First-principles data

formula; space group; system; theory; result
As2O5 (arsenic pentoxide); Fdd2; +2.4% biaxial strain in the (100) plane, other dimensions held; DFT-LDA; "ΔE vs. the undeformed cell 3.611 meV/atom; avg. in-plane stress (+ = tension) 1.597 GPa"
Hf1 Sn3 Te8; P-3m1; -; PBE0; theoretical band gap E_g 0.0 eV